Simulation summary

Q: What does PBE0 give for orthorhombic BaHfS3 (Cmmm)?
A: The calculated maximum bandgap in the neighbourhood of the Fermi energy is 2.318 eV and the calculated energy gap between occupied and unoccupied states is 2.318 eV.

Task: estimate the B3PW91 result for half-Heusler TiPtGe (F-43m).
Answer: calculated maximum bandgap in the neighbourhood of the Fermi energy 2.036 eV and calculated energy gap between occupied and unoccupied states 2.036 eV

Task: estimate the LAK result for a neutral interstitial lithium atom (Li_{i}) in tetragonal Pb2ZrTiO6 (P4mm) (30-atom supercell).
Answer: calculated maximum bandgap in the neighbourhood of the Fermi energy 2.684 eV and calculated energy gap between occupied and unoccupied states 0.000 eV

Task: estimate the SCAN0 result for Hf substituting for Nb in NbAsO5 (P4/n) (1 in 4).
Answer: calculated maximum bandgap in the neighbourhood of the Fermi energy 3.179 eV, calculated energy gap between occupied and unoccupied states 2.813 eV, net μ_spin per cell 1 μB and maximum local spin moment 0.744 μB

Task: estimate the r2SCAN+D3(BJ) result for a phosphorus substitutional on oxygen (P_{O}) in trigonal SrBi2O6 (P-31m) (1/18 substitution) (remark: doubtful).
Answer: calculated maximum bandgap in the neighbourhood of the Fermi energy 0.609 eV
Experimentally, undoped SrBi2O6 (P-31m) has an optical gap of 2.0 eV (diffuse reflectance).

Task: estimate the r²SCAN result for a gallium substitutional on aluminum (Ga_{Al}) in orthorhombic AgAlSSe (I2_12_12_1) (1/8 substitution).
Answer: calculated maximum bandgap in the neighbourhood of the Fermi energy 1.972 eV and calculated energy gap between occupied and unoccupied states 1.972 eV

Q: What does HSE give for monoclinic SnGe2SiO8 (P2/m)?
A: The calculated maximum bandgap in the neighbourhood of the Fermi energy is 3.806 eV and the calculated energy gap between occupied and unoccupied states is 3.806 eV.

Task: estimate the evGW0@r2SCAN result for MgZn5SSe5 (Cm).
Answer: calculated maximum bandgap in the neighbourhood of the Fermi energy 2.927 eV and calculated energy gap between occupied and unoccupied states 2.927 eV